Calculated properties

When Ga6PtRh5 [Immm, no. 71] is calculated with r²SCAN, the mean Bader charge (Rh) is -0.64 e, the mean Bader charge (Pt) is -0.94 e and the mean Bader charge (Ga) is 0.69 e. When Ga4Pd2Y5 [Pbam, no. 55] is calculated with r²SCAN, the mean Bader charge (Y) is 1.56 e, the mean Bader charge (Pd) is -1.51 e and the mean Bader charge (Ga) is -1.19 e.